Task: estimate the MACE-MPA-0 (machine-learned potential) result for a (110)-oriented cubic Cu<sub>4</sub>OSe surface (No. 215) (6.6 Å film).
Answer: surface energy 0.37 J/m²

Task: estimate the r2SCAN result for D022 VNi<sub>3</sub>.
Answer: density of states within about 0.2 eV of the Fermi level 0.616 states/eV per atom and mean Fermi velocity 2.906 10⁵ m/s

Task: estimate the PBEsol result for monoclinic SnSi<sub>4</sub>C<sub>2</sub>Ge<sub>3</sub> (No. 8).
Answer: density of states within about 0.4 eV of the Fermi level 0.077 states/eV per atom

Task: estimate the RPBE+D3 result for a (010) film of GaAl2P3 (about 12 Å thick ({110} on the underlying cubic axes), with As for the outermost P).
Answer: electron affinity 4.08 eV